Y2SiTe (P4/mmm, #123) by DFT-PBEsol => computed electronic band gap 0.0 eV
LaPdNiP2 (I-4m2, #119) by DFT-r2SCAN => ρ × λ parallel to the c axis 13.38 10⁻¹⁶ Ω m²
BeZn4S5 (I-4m2, #119), +2.4% isotropic strain within the (001) plane by DFT-HSE06 => computed electronic band gap 3.6 eV
Hf2N (I41/amd), on the lattice of Ti2N by DFT-r2SCAN (remark: without LO-TO splitting) => top zone-centre optical mode 752 cm-1
PdGe (P213) by DFT-HSE06 => lowest q = 0 optical phonon frequency ν_opt (minus sign if imaginary) 58.06 cm-1
VTiSn2C4 (P3m1, #156) by DFT-PBEsol (remark: without LO-TO splitting) => top zone-centre optical mode 699 cm-1
Pb4SSe2Te (R3m, #160), +3% isotropic strain within the (11-20) plane by DFT-PBEsol => E_strain 13.70 meV/atom, avg. in-plane stress (+ = tension) 2.159 GPa
La2Pd2GeAs (P-6m2), at 2 GPa by DFT-r2SCAN => a 4.349 angstrom, unit cell dimension c 8.191 angstrom, calculated density 7.898 g/cm³, average nearest-neighbor distance 2.750 angstrom, shortest La nearest-neighbour distance 3.229 angstrom, longest La bond length in the first coordination shell 3.251 angstrom